First-principles data

- Au_2 cluster on the clean TiN(100) surface, most stable cluster geometry obtained, surface reaction not included: PBEsol (remark: the same calculation in r2SCAN+rVV10 missed its lab check) binding energy per atom against isolated adatoms (positive if bound) 0.07 eV, energy to detach one atom as an isolated adatom 0.14 eV, energy per atom relative to the bulk metal 1.08 eV, binding energy per atom against free atoms (positive if bound) 2.65 eV
- Co_4 on clean Si(100)-p(2×2) with buckled dimers, most stable cluster geometry obtained, surface reaction not included: r²SCAN+rVV10 (remark: this method missed its lab check; an atom lies within the surface; rests on an intact structure that is metastable against reacting with the surface; its magnetic state differs between methods; the flat form isn't level) binding energy per atom against isolated adatoms (positive if bound) 0.34 eV, energy to detach one atom as an isolated adatom 1.21 eV, binding energy per atom against free atoms (positive if bound) 4.19 eV, energy to split into adsorbed clusters of 2 and 2 atoms 1.39 eV
- a 4-atom Mo cluster on α-cristobalite SiO2(101) with 4.9 single silanols per nm², lowest form found, unreacted with the surface: r²SCAN+rVV10 (remark: this method missed its lab check; may include a change of the surface itself; rests on an intact structure that is metastable against reacting with the surface; the flat form isn't level) binding energy per atom against isolated adatoms (positive if bound) 2.13 eV, energy to detach one atom as an isolated adatom 3.83 eV, energy per atom relative to the bulk metal 3.48 eV, binding energy per atom against free atoms (positive if bound) 2.51 eV, energy to split into adsorbed clusters of 2 and 2 atoms 2.85 eV